Calculated properties

- amorphous ternary oxide containing gallium and zinc in a mole ratio of 5 to 1, H atom (of a hydroxyl; nearest O at 0.973 and 2.38 Å; its O has Ga at 1.99 Å (which has 5 O), Zn at 2.07 Å (5 O), Zn at 2.16 Å (3 O)) at interstitial H (charge -1; as a hydroxyl; nearest metals Zn at 2.5 Å, Ga at 2.5 Å, Zn at 2.6 Å, Ga at 2.8 Å and Ga at 3.0 Å): DFT-r2SCAN (remark: such values missed their lab check, which had only other elements; a learned potential made the glass; metals trap two of the electrons) quadrupolar coupling C_Q(²H) 0.275 MHz, EFG asymmetry parameter η 0.02
- alpha-Al2O3 (No. 167), nearest-neighbor C_Al–C_O pair, in its lowest form at each charge: DFT-HSE06 (remark: the supercell may bias an open shell's anisotropy; not checked against measurements) slope of the defect formation energy versus biaxial strain in the (001) plane (tensile positive) for charge state 0 60 meV/%, minimum ∂E_form/∂ε over orientations, uniaxial tension along [100] with lateral relaxation, charge state 0 -3 meV/%, strain sensitivity of the defect formation energy under [100] uniaxial tensile stress, signed maximum over orientations (q = 0) 40 meV/%
- bare Al(111), ordered monolayer of the carboxylic acid C3H6O2 (R-COOH → RCOO* + ½ H2, R = ethyl): r²SCAN+rVV10 on rev-vdW-DF2 geometries (remark: not checked against measurements; a thicker slab binds a little more weakly; a small difference, which magnifies errors) energy change per molecule added on taking the packing density from 3.63 to 4.15 per nm² (negative if energy is released) -2.1 eV, energy change per molecule added on taking the packing density from 4.15 to 4.84 per nm² (negative if energy is released) -2.3 eV
- wurtzite AlN with Sr on 4.17% of the cation sites and Zr on 4.17% of the cation sites, stress-free, one quasi-random Al44Sr2Zr2N48 cell, lowest unconstrained path found for polarization reversal in 48 formula units: DFT (LDA) (remark: not checked against measurements) polarization switching barrier 78.4 meV per formula unit
- reaction [MoO2(C6H5O2)2] + H2O ⇌ [MoO2(C6H4O2)(C6H5O2)(H2O)]⁻ + H⁺ in aqueous solution, ligand, in any protonation state: catecholate: r²SCAN-D4/SMD//B3LYP-D4 with 12 explicit outer waters (remark: the same calculation in ωB97M-V/SMD missed its lab check; the method's mean absolute error on like measurements is 2.6 log units) acid ionization constant (pK_a) at 25 °C 0.6
- bare CoSi2(111), ending in a Si-Co-Si trilayer, surface Si atom (bonded to 3 Co and 2 Si, and to Br and Ti of the adsorbate; 0.1 Å below the adsorbate-free surface's top heavy atom; one of 2 alike) beside intact adsorbed TiBr4, coverage 0.91 per nm²: r²SCAN ΔSCF on r²SCAN+rVV10 geometries (remark: its lab check passed, but had no case like this; partly dissociated, with a bond stretched by over 18%; at best metastable, as a reacted form is lower) Si 2p3/2 binding energy (referenced to the Fermi level, calibrated to one measured line) 99.30 eV, binding energy offset of the silicon 2p3/2 photoemission peak from the substrate's own peak -0.09 eV, initial-state component of the Si 2p3/2 binding energy shift with respect to the substrate line 0.05 eV, final-state contribution to the Si 2p3/2 core-level shift relative to the substrate peak -0.14 eV
- excess Sb atom in a SiC:H dielectric with 42% H, charge 0, mean over cells: DD-PBE0 on r²SCAN geometries (remark: not checked against measurements; the glass is a bond-switching model; a lower path may be missing) migration energy barrier to a distance of 10 Å, referenced to the lowest site 3.09 eV
- interstitial H in amorphous In-Ge oxide (In:Ge = 5:1), 155-atom sample no. 3: HSE06 (relaxed in HSE06) (remark: a learned potential made the glass; the activation energy is too high, to judge by measurements on In-Ga-Zn oxides) long-range migration barrier from the lowest-energy site, charge state +1 1.25 eV
- rearranged bare β-Si3N4(0001) after chlorine adsorption to a coverage of 5.3 nm⁻², 1.50 nm² cell: rev-vdW-DF2//r²SCAN+rVV10 (remark: a rebuilt layer, which a real surface needn't reach) ΔV_vac relative to the unmodified surface, referenced to the bulk-like potential in the slab interior 0.41 eV
- bare AlN(10-10), Hf atom (in C9H24HfN3; bonded to 3 N, and to 2 N of the surface) of reacted Hf(NEtMe)4 (split into C9H24HfN3 (on Al and N) and C3H8N (on Al)), coverage 0.59 per nm²: HSE06 ΔSCF on r²SCAN+rVV10 geometries (remark: not checked against measurements; other products may be lower; less sure for a transition metal in a compound) ΔBE(Hf 4f7/2) vs. Hf bonded to 4 N in Hf(NEtMe)4(g) 1.17 eV
- gas-phase abstraction Ir(acac)(CO)2 + O → Ir(CH3C(O)CHC(CH2)O)(CO)2 + OH, acac: acetylacetonate: ωB97X-D3(BJ) molar reaction entropy ΔrS at T = 298 K and p = 1 bar 24.8 J/(mol K), ΔZPE_rxn -12.6 kJ mol⁻¹
- SnSSe/ZrSe2 heterobilayer (SnSSe on top, Se-Sn-S from the bottom) with the top layer slid 7/12 of the long cell diagonal from AbC CbA stacking, sites lettered from the bottom, anions in capitals, strained to a common lattice, AbC AcB is at 1/3: r²SCAN+rVV10 (remark: not checked against measurements) ΔE vs. AbC AcB stacking 20.18 meV per unit cell, perpendicular distance between facing atomic planes of neighbouring layers 3.255 Å, electrostatic potential difference (vacuum above minus vacuum below) -309.5 mV
- H-containing B_C complex near the SiO2/4H-SiC(11-20) interface, 2.2 Å into the 4H-SiC from interface 1: DFT-HSE06 (remark: one site in one model; one charge is only metastable; this method missed its lab check) E(0/-1) − EV in terms of the 4H-SiC valence band edge 3.14 eV
- gallium nitride (GaN), nearest-neighbor As_N–Fe_Ga pair, charge +1, spin 2, about C3v symmetry, nucleus: Ga with 4 N at 1.94 to 2.00 Å, 4.66 Å from the atom with the most spin: r²SCAN on HSE06 geometries (remark: may be spin-contaminated) ⁶⁹Ga quadrupole coupling constant 12.7 MHz, spin density integrated over the atom's Voronoi cell 0.002 electrons
- HfSiO4 film on the Si(001) substrate, Hf atom (bonded to 5 O at 1.93 to 2.77 Å and 1 Si at 2.79 Å; 1.6 Å from the defect's centre; 1.7 Å into the amorphous HfSiO4 from the interface) at an O vacancy (charge 0; 0.4 Å into the amorphous HfSiO4 from the interface) in a stack: PBEsol ΔSCF on HSE06 geometries (remark: atoms' shifts narrowly missed their lab check; one small model of the interface; the frozen core made Hf's shifts 21% too large in test molecules) XPS binding-energy shift of Hf 4f from the same atom's defect-free value -0.52 eV, initial-state contribution to the Hf 4f core-level shift relative to the same atom without the defect -0.09 eV, final-state component of the Hf 4f CLS vs. the same atom in the defect-free cell -0.43 eV
- α-cristobalite SiO2(101) with 4.9 single silanols per nm², C atom (bonded to 2 H, O and C; one of 4 alike) of intact adsorbed Zr(OEt)4, coverage 0.61 per nm²: r²SCAN on r²SCAN+rVV10 geometries Bader atomic charge q(C) in the electronic ground state 0.56 e, Bader charge of C with the core hole (hole charge included) -0.53 e, ΔN_Bader of the adsorbate (core-hole state minus ground state, overestimates charge transfer) 0.06, range (max − min) of C 1s shifts over like atoms in the initial-state approximation 0.12 eV
- m-HfO2, nearest-neighbor Sc_Hf–Si_Hf pair, charge 0, spin 1/2, about C1 symmetry, nucleus: O with 1 Si at 1.73 Å and 1 Hf at 2.21 Å, with the most spin: r²SCAN on HSE06 geometries (remark: a lower, rearranged state exists) ¹⁷O nuclear quadrupole coupling e²Qq/h 7.99 MHz, spin density integrated over the atom's Voronoi cell 0.497 electrons
- amorphous In-Ga-Zn oxide (In:Ga:Zn = 1:4:1), Zn atom (bonded to 5 O; 3.84 Å from the defect) at an O vacancy with one H 2.0 Å away (charge -1; as H on metal; the missing O was bonded to 1 In and 2 Ga; the metals nearest to the vacant site are Ga at 1.5 Å, In at 1.6 Å, Ga at 2.3 Å, Ga at 3.3 Å and Zn at 3.6 Å): HSE06 on r²SCAN geometries (remark: such values missed their lab check; a learned potential made the glass; metals trap two of the electrons, and in HSE06 such forms are almost never as stable as charge +1) C_Q (e²qQ/h) of ⁶⁷Zn -17.0 MHz
- the aqueous cleavage of the Si-O bond of Si(OSiH3)F2-OSiH3 (a cluster model of SiO2) by water, 1 further explicit water, in pure water, associative path: PBE0-D3(BJ)/SMD//B3LYP-D4 (remark: this method missed its lab check) G(product complex) − G(separated reactants) at 25 °C 22.6 kJ mol⁻¹
- near-interface Si vacancy in SiO2/Si(111), 4.9 Å into the Si from interface 1, at a site bonded to 4 Si: TASK (remark: one site in one model; a nearby site is lower; a lower state of another sort isn't counted; the defect moves or rebonds away from this site; the same calculation in HSE06 missed its lab check) thermodynamic charge-state transition energy (-1/-2) from the top of the silicon valence band 1.00 eV
- ordered Mg0.25Zn0.75Se (No. 215), Ni_i, an ordered alloy: DFT-HSE06 (remark: a lower state may be missing; this method missed its lab check) lowest stable net charge 0.00 e
- gaseous Rh(allyl), name: (allyl)rhodium: G0W0@ωB97X-D3(BJ)//ωB97X-D3(BJ) (remark: not checked against measurements) BE of occupied level 13 (levels counted from the highest, degeneracies grouped) 24.8 eV
- gaseous Si(NEt2)(OMe)3, name: (diethylamino)trimethoxysilane: binary-encounter-Bethe (BEB) theory on G0W0 levels//ωB97X-D3(BJ) (remark: this method missed its lab check) maximum total electron-impact ionization cross section 31.3 Å²
- bare (110) surface of rutile GeO2, top Ge atom (originally bonded to 5 O) carrying 2 HCOO (the surface has 2 H on its O atoms), 1.43 nm² cell: r²SCAN+rVV10 (remark: a state may be metastable; sensitive to the slab's thickness) net Bader charge on the Ge atom 2.52 e, sum of the Bader charges of the ligands -1.29 e, Δz(Ge), outward positive 0.71 Å, length of the shortest bond between Ge and a surface atom 1.87 Å, residual coordination number of the Ge atom to the surface 4